DFT results

* InGaZnO4 (amorphous), O atom (bonded to 1 Ga and 2 Zn; 2.72 Å from the defect) at an O vacancy (charge 0; the missing O was bonded to 1 In, 1 Ga and 2 Zn; nearest metals Ga at 1.7 Å, Zn at 1.8 Å, Zn at 2.3 Å, In at 2.4 Å and Zn at 3.2 Å): LAK on r2SCAN geometries (remark: such values missed their lab check; a learned potential made the glass) ¹⁷O C_Q -4.58 MHz
* amorphous indium gallium zinc oxide with an atomic ratio of In:Ga:Zn = 4:1:1, O atom (bonded to 3 In and 1 Ga at 1.86 to 2.59 Å), defect-free, quenched sample 4: DFT-r2SCAN (remark: such values missed their lab check; a learned potential made the glass) ¹⁷O C_Q -3.24 MHz, quadrupolar asymmetry parameter ηQ 0.80
* amorphous Ga2O3, O atom (bonded to 3 Ga; 2.89 Å from the defect) at an O vacancy holding one H (charge +1; as H on metal; the missing O was bonded to 3 Ga; nearest metals Ga at 1.9 Å, Ga at 2.2 Å, Ga at 2.3 Å, Ga at 3.3 Å and Ga at 3.7 Å): DFT-r2SCAN (remark: such values missed their lab check; a learned potential made the glass) ¹⁷O C_Q 5.55 MHz, quadrupolar asymmetry parameter ηQ 0.78
* amorphous indium-zinc oxide (1:3 In:Zn), O atom (bonded to 2 In and 2 Zn; 2.77 Å from the defect) at an O vacancy holding two H (charge +2; as one H on metal and a hydroxyl; the missing O was bonded to 2 In and 2 Zn; nearest metals Zn at 1.8 Å, Zn at 2.3 Å, In at 2.5 Å, In at 2.6 Å and Zn at 2.8 Å): HSE06 on r2SCAN geometries (remark: such values missed their lab check; a learned potential made the glass) ¹⁷O C_Q 4.30 MHz
* amorphous indium gallium zinc oxide with an atomic ratio of In:Ga:Zn = 3:2:1, O atom (bonded to 3 In; 3.49 Å from the defect) at an O vacancy (charge +2; the missing O was bonded to 2 In, 1 Ga and 1 Zn; nearest metals Zn at 2.5 Å, In at 2.8 Å, Ga at 2.8 Å, In at 3.3 Å and In at 3.5 Å): DFT-r2SCAN (remark: such values missed their lab check; a learned potential made the glass; includes a lasting rearrangement of the glass) ¹⁷O C_Q 6.25 MHz, quadrupolar asymmetry parameter ηQ 0.23
* amorphous indium gallium zinc oxide with an atomic ratio of In:Ga:Zn = 5:1:6, O atom (bonded to 2 In and 1 Zn at 1.91 to 2.09 Å), defect-free, quenched sample 4: LAK on r2SCAN geometries (remark: such values missed their lab check; a learned potential made the glass) ¹⁷O C_Q 4.88 MHz
* amorphous In-Ga-Zn oxide (In:Ga:Zn = 4:2:3), O atom (bonded to 2 In and 1 Zn; 3.25 Å from the defect) at interstitial H (charge -1; as H on metal; nearest metals Ga at 1.6 Å, Zn at 2.0 Å, In at 2.7 Å, Zn at 3.0 Å and Zn at 3.3 Å): LAK on r2SCAN geometries (remark: such values missed their lab check; a learned potential made the glass; usually not the lowest form at this charge) ¹⁷O C_Q -5.24 MHz
* amorphous gallium-zinc oxide (5:1 Ga:Zn), O atom (bonded to 2 Ga and 1 Zn; 3.96 Å from the defect) at interstitial H (charge -1; as a hydroxyl; nearest metals Zn at 2.4 Å, Ga at 2.4 Å, Ga at 2.9 Å, Ga at 3.1 Å and Ga at 3.6 Å): HSE06 on r2SCAN geometries (remark: such values missed their lab check; a learned potential made the glass; metals trap two of the electrons, and in HSE06 such forms are almost never as stable as charge +1; includes a lasting rearrangement of the glass) ¹⁷O C_Q 5.22 MHz
* amorphous indium-zinc oxide (1:1 In:Zn), O atom (bonded to 3 In and 1 Zn; 3.18 Å from the defect) at an O vacancy holding one H (charge +1; as H on metal; the missing O was bonded to 3 In and 1 Zn; nearest metals Zn at 1.9 Å, In at 2.2 Å, In at 2.6 Å, In at 2.7 Å and Zn at 2.7 Å): DFT-r2SCAN (remark: such values missed their lab check; a learned potential made the glass; the sign means little, as η is near 1) ¹⁷O C_Q -1.95 MHz, quadrupolar asymmetry parameter ηQ 0.99
* amorphous In-Ga-Zn oxide (In:Ga:Zn = 1:1:2), O atom (neighbours Zn at 1.95 Å (which has 4 O), In at 2.18 Å (6 O), In at 2.20 Å (4 O), In at 2.23 Å (5 O); 2.85 Å from the defect) at an O vacancy holding two H (charge 0; as two H on metals; the missing O was bonded to 2 In and 2 Zn; nearest metals Zn at 1.8 Å, In at 2.2 Å, In at 2.4 Å, Zn at 3.0 Å and Ga at 3.4 Å): HSE06 on r2SCAN geometries (remark: such values missed their lab check; a learned potential made the glass) ¹⁷O C_Q 1.79 MHz, quadrupolar asymmetry parameter ηQ 0.47
* amorphous indium gallium zinc oxide with an atomic ratio of In:Ga:Zn = 2:1:2, O atom (bonded to 1 In and 2 Zn; 3.06 Å from the defect) at interstitial H (charge -1; as H on metal; nearest metals In at 1.8 Å, Zn at 1.8 Å, In at 3.0 Å, Zn at 3.1 Å and Zn at 3.2 Å): DFT-r2SCAN (remark: such values missed their lab check; a learned potential made the glass; usually not the lowest form at this charge) ¹⁷O C_Q 4.47 MHz, quadrupolar asymmetry parameter ηQ 0.69
* amorphous indium-gallium oxide (1:1 In:Ga), O atom (bonded to 3 In; 1.68 Å from the defect) at interstitial H (charge -1; as a hydroxyl; nearest metals Ga at 2.3 Å, In at 2.5 Å, In at 2.8 Å, In at 3.1 Å and In at 3.4 Å): DFT-r2SCAN (remark: such values missed their lab check; a learned potential made the glass; metals trap two of the electrons, and in HSE06 such forms are almost never as stable as charge +1; includes a lasting rearrangement of the glass) ¹⁷O C_Q 3.26 MHz, quadrupolar asymmetry parameter ηQ 0.19